{"formula": "CuBiOTe", "sg": "P4/nmm", "xc": "PBE+D3(BJ)", "remark": "doubtful: it includes the strain energy of another functional's geometry", "heat of formation [eV/atom]": -0.60}
{"formula": "Mg2Zn3O5", "sg": "I-4m2", "xc": "r2SCAN", "remark": "doubtful: it includes the strain energy of another functional's geometry", "heat of formation [eV/atom]": -2.15}
{"formula": "InGaS2Te", "sg": "Imm2", "xc": "SevenNet-0 (machine-learned potential)", "heat of formation [eV/atom]": -0.55}
{"formula": "spinel Mg2SiO4", "lab value": "formation enthalpy -2133 kJ/mol (γ, 298 K)", "xc": "PBE", "heat of formation [eV/atom]": -2.80}
{"formula": "Cr2TaNbO8", "sg": "C222", "xc": "r2SCAN", "remark": "doubtful: it includes the strain energy of another functional's geometry", "heat of formation [eV/atom]": -2.73}
{"formula": "SiGe7", "sg": "R3", "xc": "r2SCAN", "heat of formation [eV/atom]": 0.19}
{"formula": "MgY2Sb2", "sg": "P4/mbm", "xc": "r²SCAN+rVV10", "remark": "doubtful: it includes the strain energy of another functional's geometry", "heat of formation [eV/atom]": -0.99}
{"formula": "LiInTe2", "sg": "I4/mcm", "xc": "r2SCAN", "remark": "doubtful: it includes the strain energy of another functional's geometry", "heat of formation [eV/atom]": -0.62}